First-principles data

KNbF6 [Fm-3m]
functional: AM05
calculated smallest direct gap: 5.593 eV

Hg3ZnS2Te2 [Pmm2], +2.4% biaxial strain in the (001) plane
functional: HSE06
calculated smallest direct gap: 0.303 eV

KSbO2 [C2/c]
functional: revPBE0
calculated smallest direct gap: 3.681 eV

tetragonal Cd2Ba2P2O [No. 139]
functional: HSE06
calculated smallest direct gap: 0.498 eV
shear modulus (Hill average): 27.60 GPa
Young's modulus (Hill average): 70.08 GPa
elastic constant C11: 104.6 GPa
elastic constant C12: 52.61 GPa
elastic constant C13: 20.20 GPa

rhombohedral Ca2NBr (calcium nitride bromide) [No. 160]
functional: RS-DDH
calculated smallest direct gap: 3.985 eV

hexagonal GaN (gallium nitride) [No. 194]
functional: r²SCAN
calculated smallest direct gap: 2.213 eV
expt.: GaN (wurtzite, P63mc): band gap 3.5 eV (300 K)

AlPS3Se [P1], +1.6% biaxial strain in the (001) plane
functional: mBJ
calculated smallest direct gap: 2.916 eV

tetragonal Mg4SSe2Te [No. 115], uniaxially strained by -1.6% along [110]
functional: PBEsol
calculated smallest direct gap: 2.009 eV